Relaxed structures from a DFT study of Pt on Al's site in Ga3AlAs4 (P-43m)

They can include metastable forms and reference structures, such as a clean host or a free molecule. Learned potentials proposed many of the starting structures, and made any amorphous part.

A periodic cell (Al5As24Ga18Pt, charge +1), relaxed in r2SCAN:
48
Lattice="-5.6712 -5.6712 5.6712 -5.6712 5.6712 5.6712 -5.6712 0 -11.3425" pbc="T T T"
As -7.094 1.424 -7.082
Ga -8.509 -2.867 -5.717
Al -5.675 -0.001 -5.657
Ga -8.471 2.882 -5.665
As -9.96 -4.353 -4.341
As -7.124 -1.431 -4.275
As -9.927 1.476 -4.277
Ga -11.361 -2.891 -2.883
Ga -5.693 -2.837 -2.855
Ga -14.063 0.037 -2.945
Ga -8.518 0.019 -2.858
Ga -11.329 2.921 -2.875
Ga -2.856 -0.052 -2.828
As -9.923 -1.444 -1.462
As -15.451 -1.288 -1.485
As -12.731 1.449 -1.468
As -7.109 -4.251 -1.438
As -4.306 -1.412 -1.419
As -7.088 1.41 -1.416
As -9.92 4.269 -1.407
Ga -8.511 -2.831 -0.002
Al -11.326 0.007 -0.038
Al -5.693 0.002 0.038
Ga -8.506 2.825 -0.003
As -9.91 -4.252 1.436
As -12.712 -1.409 1.417
As -9.924 1.411 1.414
As -7.094 4.272 1.406
As -7.096 -1.449 1.464
As -1.555 -1.275 1.481
As -4.291 1.448 1.465
Ga -14.162 -0.053 2.826
Ga -5.652 -2.892 2.881
Ga -11.324 -2.835 2.852
Ga -8.499 0.019 2.856
Ga -2.947 0.042 2.938
Ga -5.688 2.918 2.869
As -7.066 -4.348 4.344
As -9.894 -1.428 4.274
As -4.301 -1.43 4.299
As -7.089 1.477 4.277
Ga -8.511 -2.864 5.715
Al -11.34 0.004 5.656
Al -5.671 0.038 5.67
Ga -8.537 2.89 5.666
Pt -5.668 5.471 5.659
As -7.039 -1.432 7.039
As -9.918 1.425 7.084

A periodic cell (Al5As24Ga18Pt, charge +1, atomic moments summing to 1.3 μB), relaxed in r2SCAN:
48
Lattice="-5.6712 -5.6712 5.6712 -5.6712 5.6712 5.6712 -5.6712 0 -11.3425" pbc="T T T"
As -7.122 1.438 -7.073
Ga -8.509 -2.872 -5.702
Al -5.699 0 -5.673
Ga -8.516 2.889 -5.643
As -7.117 -1.435 -4.268
As -9.929 1.442 -4.265
As -9.901 -4.337 -4.226
Ga -14.116 0.032 -2.891
Ga -8.508 0.008 -2.851
Ga -2.893 -0.037 -2.892
Ga -11.36 -2.871 -2.842
Ga -5.685 -2.839 -2.846
Ga -11.305 2.885 -2.849
As -7.074 -4.243 -1.4
As -9.92 -1.429 -1.443
As -4.284 -1.407 -1.429
As -15.571 -1.325 -1.44
As -12.733 1.433 -1.447
As -7.087 1.412 -1.425
As -9.918 4.267 -1.395
Ga -8.509 -2.829 -0.002
Al -11.326 0.002 -0.015
Al -5.69 0 0.015
Ga -8.506 2.815 -0.004
As -9.944 -4.245 1.396
As -12.731 -1.406 1.427
As -7.095 -1.432 1.443
As -1.449 -1.327 1.444
As -9.923 1.414 1.423
As -4.285 1.433 1.445
As -7.097 4.268 1.393
Ga -5.656 -2.873 2.839
Ga -11.329 -2.837 2.842
Ga -8.507 0.007 2.848
Ga -5.71 2.886 2.843
Ga -14.122 -0.038 2.888
Ga -2.898 0.034 2.887
As -7.121 -4.336 4.228
As -9.901 -1.432 4.266
As -4.28 -1.445 4.273
As -7.084 1.442 4.263
Ga -8.496 2.889 5.64
Pt -5.674 -5.664 5.672
Ga -8.508 -2.872 5.695
Al -11.318 0.002 5.67
Al -5.673 0.011 5.671
As -7.066 -1.444 7.067
As -9.893 1.438 7.074

A periodic cell (Al5As24Ga18Pt, charge +3), relaxed in r2SCAN:
48
Lattice="-5.6712 -5.6712 5.6712 -5.6712 5.6712 5.6712 -5.6712 0 -11.3425" pbc="T T T"
As -7.105 1.428 -7.076
Ga -8.483 -2.817 -5.746
Al -5.685 -0.014 -5.66
Ga -8.509 2.829 -5.602
As -9.947 -4.288 -4.284
As -7.109 -1.443 -4.261
As -9.922 1.391 -4.255
As -4.253 1.408 -4.254
Ga -2.881 -0.078 -2.87
Ga -11.405 -2.826 -2.821
Ga -8.493 -0.026 -2.83
Ga -11.267 2.83 -2.843
Ga -5.674 2.798 -2.83
As -9.912 -1.449 -1.435
As -4.299 -1.425 -1.429
As -12.757 1.426 -1.447
As -7.093 1.398 -1.42
As -9.93 4.261 -1.411
Ga -8.515 -2.873 -0.015
Al -11.335 -0.012 -0.031
Al -5.698 -0.013 0.015
Pt -0.019 0.004 0.002
Ga -8.519 2.8 -0.018
As -7.115 -1.454 1.416
As -12.73 -1.425 1.41
As -1.429 -1.398 1.396
As -9.931 1.399 1.403
As -4.282 1.429 1.436
As -7.106 4.256 1.387
Ga -5.629 -2.826 2.806
Ga -14.146 -0.078 2.846
Ga -8.536 -0.032 2.81
Ga -11.356 2.801 2.807
Ga -5.77 2.834 2.825
Ga -2.865 0.058 2.855
As -9.923 -1.448 4.239
As -4.263 -1.42 4.24
As -12.776 1.407 4.228
As -7.114 1.392 4.239
As -7.087 -4.288 4.268
Al -11.345 -0.019 5.64
Ga -8.522 2.83 5.589
Ga -8.545 -2.821 5.73
Al -5.683 0.005 5.664
As -7.101 -1.417 7.09
As -9.935 1.426 7.063
Ga -8.499 0.061 8.468
As -9.951 -1.382 9.95

A periodic cell (Al5As24Ga18Pt, charge -1), relaxed in r2SCAN:
48
Lattice="-5.6712 -5.6712 5.6712 -5.6712 5.6712 5.6712 -5.6712 0 -11.3425" pbc="T T T"
As -7.163 1.421 -7.088
Ga -8.553 -2.962 -5.658
Al -5.736 -0.009 -5.704
Ga -8.54 2.931 -5.704
As -7.139 -1.45 -4.285
As -4.317 1.424 -4.32
As -9.955 1.473 -4.289
As -9.884 -4.445 -4.199
Ga -11.327 -2.953 -2.877
Ga -14.077 -0.037 -2.928
Ga -8.543 0.011 -2.883
Ga -2.929 -0.02 -2.944
Ga -11.374 2.923 -2.871
Ga -5.698 -2.835 -2.84
As -9.941 -1.438 -1.46
As -12.734 1.414 -1.462
As -4.286 -1.406 -1.443
As -7.102 1.398 -1.443
As -9.926 4.252 -1.398
Ga -8.519 -2.821 -0.011
Al -11.337 -0.005 -0.019
Al -5.697 -0.008 0.006
Ga -8.519 2.803 -0.011
As -12.744 -1.406 1.428
As -7.096 -1.439 1.444
As -9.932 1.401 1.429
As -4.299 1.414 1.443
As -7.107 4.249 1.38
As -1.477 -1.25 1.463
Ga -11.337 -2.833 2.826
Ga -5.708 -2.954 2.855
Ga -14.105 -0.02 2.923
Ga -8.491 0.016 2.866
Ga -2.955 -0.034 2.911
Ga -5.654 2.925 2.852
As -7.158 -4.441 4.181
As -4.324 -1.508 4.302
As -9.898 -1.444 4.267
As -12.718 1.422 4.306
As -7.074 1.476 4.271
Ga -8.486 -2.955 5.633
Al -11.298 -0.006 5.691
Al -5.681 -0.006 5.663
Ga -8.485 2.934 5.688
Pt -5.684 5.663 5.659
As -7.039 -1.507 7.019
As -9.865 1.424 7.073
As -9.879 -1.252 9.869

A periodic cell (Al5As24Ga18Pt, charge -1, atomic moments summing to 1.3 μB), relaxed in r2SCAN:
48
Lattice="-5.6712 -5.6712 5.6712 -5.6712 5.6712 5.6712 -5.6712 0 -11.3425" pbc="T T T"
As -9.958 -1.426 -7.052
As -7.085 1.412 -7.096
Ga -8.532 -2.864 -5.66
Al -5.667 0.007 -5.677
Ga -8.499 2.863 -5.707
As -9.972 -4.313 -4.311
As -7.1 -1.408 -4.268
As -9.933 1.46 -4.269
Ga -11.331 -2.869 -2.873
Ga -14.123 -0.012 -2.885
Ga -8.52 0.022 -2.854
Ga -5.681 -2.819 -2.838
Ga -2.823 0.016 -2.813
Ga -11.375 2.875 -2.849
As -15.514 -1.368 -1.478
As -7.096 -4.245 -1.422
As -9.93 -1.413 -1.432
As -4.264 -1.411 -1.418
As -12.759 1.422 -1.423
As -7.09 1.424 -1.419
As -9.922 4.265 -1.424
Ga -8.509 -2.817 -0.001
Al -11.345 0.007 -0.006
Al -5.674 0.005 0.006
Ga -8.508 2.849 -0.001
As -9.921 -4.245 1.421
As -12.753 -1.411 1.416
As -7.086 -1.415 1.433
As -9.926 1.425 1.418
As -4.258 1.421 1.42
As -7.093 4.265 1.423
As -1.496 -1.361 1.473
Ga -11.336 -2.819 2.836
Ga -14.193 0.016 2.81
Ga -5.641 2.873 2.845
Ga -5.682 -2.871 2.871
Ga -8.497 0.022 2.852
Ga -2.892 -0.01 2.882
As -7.046 -4.312 4.31
As -9.918 -1.406 4.266
As -7.082 1.459 4.267
Ga -8.486 -2.862 5.655
Al -11.35 0.009 5.677
Al -5.673 0.017 5.671
Ga -8.514 2.866 5.704
Pt -5.669 5.504 5.665
As -7.057 -1.428 7.05
As -9.928 1.413 7.095

A periodic cell (Al5As24Ga18Pt, charge -3), relaxed in r2SCAN:
48
Lattice="-5.6712 -5.6712 5.6712 -5.6712 5.6712 5.6712 -5.6712 0 -11.3425" pbc="T T T"
As -7.083 1.371 -7.144
Ga -8.527 2.814 -5.765
Al -5.672 0.005 -5.709
Ga -8.551 -2.866 -5.614
As -9.963 -4.308 -4.289
As -7.077 -1.391 -4.258
As -9.946 1.422 -4.274
Ga -11.292 -2.871 -2.877
Ga -8.525 0.019 -2.854
Ga -11.441 2.812 -2.854
Ga -5.677 -2.814 -2.819
Ga -2.814 0.044 -2.834
As -7.093 -4.241 -1.391
As -9.947 -1.381 -1.411
As -4.231 -1.425 -1.419
As -12.807 1.378 -1.391
As -7.09 1.428 -1.431
As -9.945 4.234 -1.445
Ga -8.523 -2.795 -0.006
Al -11.379 0 0.017
Al -5.657 0.001 -0.032
Ga -8.521 2.849 -0.009
As -9.944 -4.244 1.383
As -12.803 -1.427 1.403
As -7.089 -1.381 1.392
As -9.947 1.427 1.417
As -4.224 1.376 1.376
As -7.091 4.23 1.425
Ga -11.358 -2.813 2.806
Ga -2.826 -0.107 2.793
Ga -14.214 0.047 2.816
Ga -8.511 0.016 2.837
Ga -5.595 2.808 2.832
Ga -5.737 -2.869 2.855
As -9.957 -1.391 4.246
As -7.065 -4.306 4.268
As -4.281 -1.451 4.263
As -7.09 1.42 4.257
As -4.299 4.256 4.277
Ga -8.479 -2.867 5.595
Al -11.364 0.006 5.696
Al -5.682 -0.035 5.663
Ga -8.507 2.816 5.746
Pt -5.677 5.655 5.655
As -7.06 4.259 7.041
As -7.079 -1.452 7.062
As -9.947 1.372 7.126
Ga -8.534 -0.103 8.534

A periodic cell (Al5As24Ga18Pt, charge -2, atomic moments summing to 0.6 μB), relaxed in r2SCAN:
48
Lattice="-5.6712 -5.6712 5.6712 -5.6712 5.6712 5.6712 -5.6712 0 -11.3425" pbc="T T T"
As -7.125 1.398 -7.112
Al -5.701 0.006 -5.703
Ga -8.53 2.875 -5.728
Ga -8.547 -2.913 -5.632
As -7.106 -1.414 -4.27
As -9.948 1.454 -4.272
As -9.915 -4.364 -4.232
Ga -11.307 -2.91 -2.868
Ga -14.132 -0.071 -2.869
Ga -8.528 0.023 -2.862
Ga -2.873 0.023 -2.888
Ga -11.404 2.88 -2.856
Ga -5.685 -2.816 -2.828
As -7.065 -4.236 -1.374
As -9.943 -1.401 -1.432
As -4.256 -1.408 -1.429
As -12.763 1.401 -1.426
As -7.093 1.425 -1.431
As -9.931 4.254 -1.417
Ga -8.517 -2.798 -0.006
Al -11.354 0.006 0.004
Al -5.674 0.004 -0.011
Ga -8.516 2.839 -0.004
As -9.964 -4.237 1.367
As -12.771 -1.41 1.42
As -7.088 -1.403 1.422
As -1.436 -1.331 1.422
As -9.934 1.423 1.427
As -4.261 1.403 1.412
As -7.096 4.252 1.408
Ga -11.344 -2.816 2.819
Ga -5.622 2.878 2.844
Ga -5.717 -2.907 2.855
Ga -2.893 -0.068 2.854
Ga -14.153 0.023 2.876
Ga -8.498 0.022 2.856
As -7.112 -4.361 4.22
As -4.301 -1.476 4.29
As -9.926 -1.41 4.261
As -7.077 1.455 4.264
Ga -8.481 -2.907 5.613
Al -11.328 0.009 5.696
Al -5.677 -0.01 5.667
Ga -8.494 2.879 5.715
Pt -5.676 5.667 5.661
As -7.051 -1.478 7.04
As -9.898 1.402 7.101
As -9.914 -1.335 9.909

A periodic cell (Al5As24Ga18Pt, atomic moments summing to 0.7 μB), relaxed in r2SCAN:
48
Lattice="-5.6712 -5.6712 5.6712 -5.6712 5.6712 5.6712 -5.6712 0 -11.3425" pbc="T T T"
As -7.121 1.441 -7.07
Ga -8.533 -2.899 -5.68
Al -11.341 0.037 -5.67
Al -5.697 0.009 -5.67
Ga -8.506 2.927 -5.681
Pt -11.338 5.501 -5.674
As -9.939 -4.38 -4.273
As -12.699 -1.453 -4.31
As -7.127 -1.429 -4.275
As -9.933 1.49 -4.274
Ga -11.34 -2.903 -2.869
Ga -14.055 0.023 -2.945
Ga -8.523 0.028 -2.862
Ga -2.869 -0.014 -2.863
Ga -11.345 2.931 -2.857
Ga -5.687 -2.822 -2.844
As -9.925 -1.43 -1.453
As -15.485 -1.268 -1.51
As -12.729 1.443 -1.454
As -7.077 -4.239 -1.407
As -4.285 -1.396 -1.426
As -7.09 1.42 -1.421
As -9.917 4.277 -1.396
Ga -8.507 -2.818 0.001
Al -11.326 0.012 -0.021
Al -5.688 0.008 0.024
Ga -8.505 2.836 0
As -9.937 -4.24 1.409
As -12.725 -1.395 1.429
As -9.92 1.421 1.424
As -7.093 4.28 1.399
As -7.088 -1.432 1.457
As -1.524 -1.262 1.509
As -4.285 1.442 1.452
Ga -11.325 -2.822 2.846
Ga -5.671 -2.903 2.872
Ga -14.142 -0.016 2.865
Ga -8.49 0.028 2.864
Ga -2.952 0.029 2.945
Ga -5.666 2.928 2.853
As -7.076 -4.38 4.279
As -9.887 -1.425 4.277
As -4.309 -1.45 4.31
As -7.077 1.49 4.275
Ga -8.481 -2.897 5.678
Al -11.316 0.013 5.672
Ga -8.502 2.927 5.684
As -9.889 1.441 7.078

A periodic cell (Al5As24Ga18Pt, atomic moments summing to 1.9 μB), relaxed in r2SCAN:
48
Lattice="-5.6712 -5.6712 5.6712 -5.6712 5.6712 5.6712 -5.6712 0 -11.3425" pbc="T T T"
As -7.086 1.42 -7.092
Ga -8.508 -2.829 -5.682
Al -5.669 0.002 -5.675
Ga -8.51 2.838 -5.669
As -9.93 -4.253 -4.26
As -7.089 -1.412 -4.257
As -9.924 1.417 -4.255
Ga -11.349 -2.83 -2.84
Ga -5.675 -2.83 -2.836
Ga -8.502 0.005 -2.836
Ga -2.836 0.001 -2.838
Ga -11.334 2.836 -2.837
As -7.091 -4.248 -1.416
As -9.922 -1.41 -1.418
As -4.255 -1.415 -1.42
As -12.763 1.418 -1.415
As -7.083 1.422 -1.418
As -9.923 4.258 -1.419
Ga -8.508 -2.828 -0.002
Al -11.347 0 0.002
Al -5.67 0.001 -0.002
Pt -0.005 -0.001 0.004
Ga -8.508 2.836 -0.003
As -9.924 -4.248 1.412
As -12.76 -1.416 1.419
As -7.092 -1.41 1.416
As -9.931 1.423 1.416
As -4.252 1.42 1.415
As -7.093 4.257 1.416
Ga -11.34 -2.831 2.833
Ga -5.665 -2.829 2.835
Ga -14.178 0 2.833
Ga -8.514 0.005 2.833
Ga -2.833 0.004 2.831
Ga -5.682 2.838 2.835
As -7.082 -4.254 4.256
As -9.926 -1.412 4.254
As -4.256 -1.413 4.253
As -7.091 1.416 4.253
As -4.261 4.259 4.259
Ga -8.504 -2.83 5.676
Al -11.347 0.001 5.673
Al -5.673 0 5.672
Ga -8.506 2.837 5.665
As -7.09 -1.411 7.09
As -9.931 1.419 7.09
As -7.09 4.252 7.088
Ga -8.512 0.007 8.509

A periodic cell (Al5As24Ga18Pt, charge +2, atomic moments summing to 0.6 μB), relaxed in r2SCAN:
48
Lattice="-5.6712 -5.6712 5.6712 -5.6712 5.6712 5.6712 -5.6712 0 -11.3425" pbc="T T T"
As -7.092 1.426 -7.08
Ga -8.487 -2.83 -5.735
Al -5.673 -0.002 -5.656
Ga -8.477 2.853 -5.63
As -9.935 -4.302 -4.305
As -12.743 -1.416 -4.266
As -7.112 -1.428 -4.267
As -9.918 1.436 -4.267
Ga -11.378 -2.854 -2.85
Ga -14.121 0.05 -2.89
Ga -11.285 2.88 -2.86
Ga -2.869 -0.058 -2.844
Ga -8.499 0.007 -2.841
Ga -5.655 2.826 -2.818
As -12.736 1.445 -1.456
As -7.105 -4.249 -1.435
As -9.912 -1.439 -1.448
As -4.301 -1.416 -1.42
As -15.534 -1.346 -1.426
As -7.084 1.412 -1.413
As -9.918 4.27 -1.405
Ga -8.509 -2.841 -0.003
Al -11.325 0.003 -0.032
Al -5.692 0 0.031
Ga -8.506 2.819 -0.005
As -9.913 -4.25 1.43
As -12.713 -1.414 1.418
As -7.102 -1.443 1.447
As -1.485 -1.344 1.431
As -9.925 1.413 1.41
As -7.097 4.273 1.403
As -4.284 1.445 1.454
Ga -5.637 -2.854 2.848
Ga -14.147 -0.061 2.841
Ga -8.515 0.006 2.837
Ga -11.359 2.825 2.814
Ga -2.893 0.053 2.886
Ga -5.731 2.879 2.852
As -7.089 -4.3 4.309
As -9.906 -1.424 4.264
As -4.274 -1.417 4.265
As -7.096 1.436 4.265
Ga -8.531 2.856 5.628
Ga -8.531 -2.828 5.729
Al -11.343 0.002 5.654
Al -5.673 0.021 5.671
Pt -5.673 5.609 5.669
As -9.923 1.427 7.082

A periodic cell (Al5As24Ga18Pt, charge -3), relaxed in r2SCAN with forces of up to 0.11 eV/Å left:
48
Lattice="-5.6712 -5.6712 5.6712 -5.6712 5.6712 5.6712 -5.6712 0 -11.3425" pbc="T T T"
As -6.888 -1.221 -10.037
Ga -8.395 -0.055 -8.524
As -7.084 1.418 -7.014
Ga -9.218 -3.525 -6.028
Pt -11.028 -5.323 -5.7
Al -11.283 0.003 -5.654
Ga -8.538 2.86 -5.673
Al -5.693 0.008 -5.554
As -12.692 -1.454 -4.292
As -7.177 -1.457 -4.295
As -9.935 1.46 -4.192
As -9.869 -4.199 -3.862
Ga -14.109 -0.087 -2.855
Ga -5.708 -2.693 -2.803
Ga -8.449 0.016 -2.837
Ga -2.785 0.075 -2.8
Ga -11.408 2.935 -2.827
Ga -11.353 -2.761 -2.697
As -4.205 -1.364 -1.378
As -15.565 -1.35 -1.382
As -12.791 1.412 -1.416
As -7.06 1.475 -1.392
As -7.026 -4.183 -1.307
As -9.941 -1.287 -1.325
As -9.926 4.254 -1.314
Ga -8.53 -2.764 0.024
Al -5.621 0.071 0.009
Al -11.37 0.099 0.086
Ga -8.489 2.852 0.064
As -9.915 -4.198 1.449
As -7.11 -1.304 1.386
As -4.185 1.428 1.441
As -12.783 -1.367 1.464
As -9.936 1.492 1.511
As -7.042 4.28 1.462
Ga -5.744 -2.762 2.789
Ga -11.325 -2.757 2.861
Ga -8.492 0.069 2.892
Ga -5.565 2.872 2.884
Ga -14.122 0.007 3.012
As -7.021 -4.223 4.243
As -4.266 -1.429 4.226
As -9.917 -1.346 4.302
As -7.035 1.46 4.299
Ga -8.457 -2.853 5.617
Al -11.288 0.079 5.759
Ga -8.406 2.933 5.762
As -9.853 1.473 7.145

A periodic cell (Al11As48Ga36Pt, charge +1), relaxed in r2SCAN:
96
Lattice="5.6712 11.3425 5.6712 5.6712 5.6712 -11.3425 -5.6712 11.3425 -5.6712" pbc="T T T"
Ga 0.025 14.238 -14.191
As 4.246 24.118 -12.759
As 1.447 15.594 -12.734
Al -0.025 11.38 -11.343
Ga 2.852 14.162 -11.327
Al 0.017 17.006 -11.334
Ga 2.834 19.858 -11.335
Al 5.668 22.707 -11.336
As 7.03 18.477 -9.98
As 4.265 9.885 -9.946
As 1.423 12.752 -9.92
As -1.406 15.598 -9.916
As 4.25 15.606 -9.921
As 1.415 18.441 -9.926
As 4.237 21.301 -9.927
As 7.088 24.122 -9.918
Ga 8.395 17.028 -8.6
Ga 2.842 5.733 -8.525
Ga 5.68 8.447 -8.533
Ga -0.007 8.535 -8.502
Ga 2.847 11.319 -8.519
Ga -2.846 11.404 -8.483
Ga 0.023 14.194 -8.502
Ga 5.651 14.166 -8.518
Ga 2.831 17.028 -8.504
Ga 5.643 19.872 -8.513
Ga 2.822 22.713 -8.512
As 9.823 18.354 -7.172
As 4.269 7.084 -7.072
As 1.431 9.924 -7.086
As 7.093 9.907 -7.115
As -1.383 12.763 -7.074
As 4.248 12.753 -7.095
As 1.421 15.619 -7.072
As 7.058 15.614 -7.113
As 4.243 18.449 -7.085
As 1.409 21.287 -7.095
As 7.067 21.289 -7.095
As 4.241 24.145 -7.106
Ga 2.839 2.863 -5.67
Al 0.009 5.694 -5.681
Ga 2.849 8.513 -5.662
Al 0.023 11.334 -5.655
Al 5.679 11.341 -5.696
Ga -2.839 14.136 -5.664
Ga 2.832 14.177 -5.672
Ga 8.515 14.231 -5.707
Al 5.648 17.017 -5.678
Ga 2.82 19.869 -5.67
Ga 8.478 19.852 -5.701
Ga -2.83 8.548 -5.634
Al -0.008 17.025 -5.648
As 1.442 7.076 -4.25
As 4.269 9.941 -4.252
As 7.093 12.794 -4.276
As 4.237 15.612 -4.256
As 9.988 15.685 -4.308
As 7.065 18.448 -4.274
As -1.372 9.919 -4.224
As -4.177 12.604 -4.195
As 1.424 12.766 -4.248
As -1.428 15.583 -4.242
As 1.398 18.479 -4.225
As 4.223 21.288 -4.24
Ga -2.833 5.686 -2.835
Ga 2.846 5.653 -2.819
Ga 0.039 8.488 -2.82
Ga 5.672 8.509 -2.835
Ga 2.848 11.351 -2.831
Ga 0.016 14.186 -2.824
Ga 5.663 14.189 -2.847
Ga 2.828 17.041 -2.832
Ga -0.034 19.917 -2.794
Ga -2.737 11.32 -2.748
As 1.412 4.218 -1.408
As -1.397 7.081 -1.409
As 4.259 7.088 -1.409
As 1.434 9.931 -1.412
As -1.378 12.788 -1.377
As 4.257 12.777 -1.415
As 1.415 15.63 -1.417
As 7.099 15.607 -1.446
As 4.248 18.464 -1.418
As 1.382 21.352 -1.321
Pt -0.027 0.169 -0.028
Al 0.008 5.65 0.001
Ga 2.839 8.502 0.003
Al -0.003 11.334 -0.005
Al 5.662 11.348 -0.004
Ga 2.834 14.201 -0.011
As 1.411 7.089 1.41
As 4.231 9.952 1.414
As 7.076 12.771 1.407
As 4.259 15.606 1.414
Ga 2.829 5.674 2.829
Ga 5.653 14.163 2.831

A periodic cell (Al11As48Ga36Pt, atomic moments summing to 0.6 μB), relaxed in r2SCAN:
96
Lattice="5.6712 11.3425 5.6712 5.6712 5.6712 -11.3425 -5.6712 11.3425 -5.6712" pbc="T T T"
Ga -0.016 14.21 -14.195
As 1.433 15.588 -12.762
As 4.241 24.118 -12.744
Al -0.017 11.357 -11.34
Ga 2.845 14.16 -11.346
Al 0.013 16.996 -11.347
Ga 2.837 19.851 -11.342
Al 5.669 22.703 -11.335
As 4.258 9.881 -9.95
As 7.04 18.459 -9.967
As 1.429 12.746 -9.928
As 7.08 12.749 -9.93
As -1.408 15.589 -9.926
As 4.248 15.592 -9.927
As 1.414 18.431 -9.933
As 4.239 21.29 -9.928
As 7.084 24.118 -9.919
Ga 5.681 8.424 -8.564
Ga 8.42 17.03 -8.557
Ga 2.844 11.31 -8.518
Ga -2.837 11.39 -8.478
Ga 0.028 14.185 -8.509
Ga 5.659 14.163 -8.509
Ga 2.837 17.02 -8.507
Ga 5.653 19.865 -8.514
Ga 2.818 22.697 -8.507
As 4.263 7.059 -7.102
As 1.424 9.909 -7.092
As 7.087 9.89 -7.13
As 4.249 12.742 -7.095
As -1.372 12.768 -7.081
As 1.423 15.617 -7.074
As 7.068 15.596 -7.1
As 4.245 18.443 -7.086
As 1.405 21.272 -7.09
As 7.072 21.281 -7.094
As 4.243 24.114 -7.094
Ga 2.845 8.484 -5.681
Al 0.02 11.328 -5.662
Al 5.668 11.312 -5.695
Ga -2.81 14.151 -5.655
Ga 2.833 14.171 -5.672
Ga 8.497 14.202 -5.658
Al 5.658 17.01 -5.68
Ga 8.485 19.83 -5.703
Ga 2.829 19.862 -5.663
Ga -2.829 8.535 -5.634
Al 0.006 17.036 -5.644
As 1.433 7.061 -4.258
As 4.252 9.916 -4.262
As -4.149 12.638 -4.26
As 7.066 12.752 -4.273
As 4.24 15.605 -4.257
As 9.972 15.633 -4.322
As 7.079 18.424 -4.268
As -1.374 9.912 -4.226
As 1.419 12.761 -4.248
As -1.406 15.604 -4.247
As 1.404 18.486 -4.214
As 4.238 21.282 -4.235
Ga 8.515 17.001 -2.871
Ga 2.841 5.639 -2.822
Ga 0.036 8.476 -2.823
Ga 5.668 8.499 -2.837
Ga -2.761 11.326 -2.78
Ga 2.843 11.336 -2.834
Ga 0.012 14.187 -2.825
Ga 5.654 14.169 -2.844
Ga -2.832 17.015 -2.836
Ga 2.829 17.033 -2.83
Ga 5.669 19.849 -2.841
Ga -0.024 19.925 -2.762
As 1.418 4.213 -1.411
As -1.402 7.07 -1.413
As 4.255 7.081 -1.41
As 1.43 9.918 -1.41
As -1.382 12.774 -1.387
As 4.249 12.76 -1.41
As 1.416 15.62 -1.413
As 7.086 15.589 -1.437
As 4.248 18.452 -1.419
As 1.416 21.364 -1.316
Pt -0.01 0.142 -0.034
Al 0.01 5.637 -0.004
Ga 2.842 8.495 0.014
Al -0.002 11.33 -0.003
Al 5.665 11.339 0.008
Ga 2.832 14.192 -0.003
Ga 8.503 14.177 0.001
Al 5.669 17.017 -0.015
As 4.234 9.945 1.431
As 7.075 12.767 1.417
As 4.256 15.606 1.408
Ga 5.637 14.155 2.84
Ga 2.834 17.018 2.829
As 4.185 12.706 4.184

A periodic cell (Al11As48Ga36Pt, charge +1), relaxed in r2SCAN:
96
Lattice="5.6712 11.3425 5.6712 5.6712 5.6712 -11.3425 -5.6712 11.3425 -5.6712" pbc="T T T"
Ga 2.835 11.355 -14.172
Ga 0.011 14.206 -14.194
As 1.423 15.6 -12.756
As 4.245 24.112 -12.759
Ga 2.798 8.543 -11.336
Al -0.015 11.374 -11.336
Ga 2.844 14.18 -11.335
Al 0.009 17.017 -11.34
Ga 2.831 19.849 -11.341
Al 5.667 22.7 -11.343
As 4.259 9.924 -9.934
As 1.425 12.762 -9.92
As -1.41 15.605 -9.921
As 4.252 15.61 -9.923
As 1.414 18.436 -9.923
As 7.067 18.462 -9.941
As 4.241 21.288 -9.935
Ga 2.836 5.707 -8.518
Ga -0.005 8.528 -8.497
Ga 5.664 8.474 -8.542
Ga 2.844 11.341 -8.5
Ga -2.835 11.378 -8.487
Ga 0.016 14.195 -8.508
Ga 5.663 14.181 -8.513
Ga 2.833 17.025 -8.504
Ga 8.467 17.025 -8.523
Ga 5.652 19.87 -8.514
Ga 2.827 22.699 -8.511
As 4.265 7.088 -7.088
As 1.424 9.931 -7.083
As 7.091 9.907 -7.11
As -1.391 12.766 -7.084
As 4.256 12.766 -7.087
As 1.416 15.616 -7.075
As 7.07 15.615 -7.093
As 4.246 18.448 -7.089
As 9.875 18.442 -7.075
As 1.409 21.285 -7.088
As 7.062 21.294 -7.095
As 4.243 24.126 -7.1
Ga 2.836 2.851 -5.665
Al 0.012 5.681 -5.672
Ga 2.843 8.514 -5.669
Al 0.015 11.346 -5.66
Al 5.674 11.339 -5.69
Ga -2.826 14.173 -5.695
Ga 2.834 14.185 -5.671
Ga 8.498 14.198 -5.696
Al -0.004 17.032 -5.658
Al 5.656 17.031 -5.673
Ga 2.826 19.866 -5.675
Ga -2.807 8.506 -5.645
As 1.43 7.087 -4.251
As 4.262 9.934 -4.256
As -4.234 12.685 -4.293
As 1.423 12.768 -4.25
As 7.086 12.773 -4.263
As 4.248 15.611 -4.258
As 9.95 15.645 -4.3
As 7.073 18.448 -4.259
As -1.386 9.92 -4.241
As -1.419 15.594 -4.249
As 1.408 18.469 -4.231
As 4.239 21.28 -4.248
Ga -0.005 2.843 -2.824
Ga 2.847 5.673 -2.828
Ga 0.027 8.502 -2.819
Ga 5.672 8.514 -2.835
Ga -2.806 11.316 -2.824
Ga 2.843 11.351 -2.835
Ga 0.004 14.182 -2.834
Ga 5.661 14.186 -2.843
Ga 2.829 17.027 -2.84
Ga -0.023 19.896 -2.801
As 1.415 4.255 -1.41
As -1.41 7.094 -1.412
As 4.258 7.098 -1.408
As 1.431 9.937 -1.407
As -1.411 12.771 -1.411
As 4.252 12.772 -1.414
As 1.409 15.617 -1.421
As 7.097 15.599 -1.435
As 4.26 18.432 -1.423
As 1.434 21.304 -1.336
Al 0.005 5.677 0.004
Ga 2.843 8.516 0.01
Al -0.001 11.34 -0.002
Al 5.669 11.36 0.001
Ga 2.829 14.197 -0.01
As 1.419 7.099 1.419
As 4.251 9.957 1.429
As 7.081 12.77 1.427
As 4.249 15.607 1.414
As 1.417 18.442 1.415
Ga 2.83 5.671 2.828
Pt 5.645 11.392 5.625
